Computed values

1. aqueous acid attack by H₃O⁺ on cluster-modeled SnO₂ (Sn(OH)F₂-OSn(OH)₃) with hydrolytic Sn-O bond rupture, extra explicit H2O: 3, etchant: 1 mol/L, reaction type: hydrolysis: PBE0-D3(BJ)/SMD//B3LYP-D4 (remark: this method missed its lab check; the metal has fewer neighbors than in many solids, so may react far more easily than its film; the metal may hold too few waters; ωB97M-V's barriers on metals are below measured ones; forms with a further bridge, which can be much lower, were left out) maximum Gibbs energy rise from the reactants or any minimum to a later transition state at 25 °C 55.8 kJ/mol, log10 of the Eyring rate constant per bond (s⁻¹) at 25 °C and 1 M etchant 3.0
2. the aqueous cleavage of the Ti-O bond of Ti(OSiH3)2(OH)-OSiH3 (a cluster model of a silicate of Ti) by HF, 3 further explicit waters, etchant at 1 mol/L, a path on which the metal first binds the new group: ωB97M-V/C-PCM//B3LYP-D4 (remark: this method missed its lab check; the metal has fewer neighbors than in many solids, so may react far more easily than its film; the metal may hold too few waters; ωB97M-V's barriers on metals are below measured ones; forms with a further bridge, which can be much lower, were left out) maximum Gibbs energy rise from the reactants or any minimum to a later transition state at 25 °C 53.2 kJ/mol, log10 of the Eyring rate constant per bond (s⁻¹) at 25 °C and 1 M etchant 3.5